| compound | case | theory | remark | thermodynamically stable charge state across the entire band gap of Si [e] |
|---|---|---|---|---|
| Si dangling bond (backed by three Si) near the interface of SiO2 on Si(001) under 1.5% biaxial tension | 0.9 Å into the Si from interface 2 | HSE06 hybrid DFT | one site in one model; shallow levels aren't counted | 0.00 |